(100) In$_2$O$_3$ surface (space group C2/m), 17.4 Å film / SevenNet-0 (machine-learned potential) / surface energy: 0.65 J/m²
CdZnCl$_2$Br$_2$ (space group Cm) / PBE+rVV10L / hole mass (harmonic mean over directions): 1.097 m_e
(10$\bar{1}$0) ordered W$_{0.5}$Mo$_{0.5}$N surface (space group P$\bar{3}$m1), 4.9 Å film / DFT (PBEsol) / work function: 4.75 eV
ordered Sn$_{0.25}$Si$_{0.25}$Ge$_{0.5}$ (space group P3m1), gallium dopant on a silicon site (site 2 of 3), 1 in 9 / DFT (PBEsol) / theoretical gap between filled and empty levels: 0.000 eV